| crystal | case | theory | remark | density of states at the Fermi level in cation plane 7 [per eV per cation] | density of states at the Fermi level in cation plane 8 [per eV per cation] |
|---|---|---|---|---|---|
| (0001)-oriented wurtzite AlN between short-circuited oxygen-terminated IrO$_2$(101) electrodes | 8 cation planes thick, rutile IrO2 strained to fit the film, single domain, polarized from bottom to top, with one N moved from the film's outermost layer into the electrode at the bottom interface, one per 50 Å², neutral cell, planes counted from the interface that the polarization points away from | r2SCAN+rVV10 | not checked against measurements; an electrode reconstructed; the vacancy moved or changed its form; the defect is spread over several sites | 0.0026 | 0.0083 |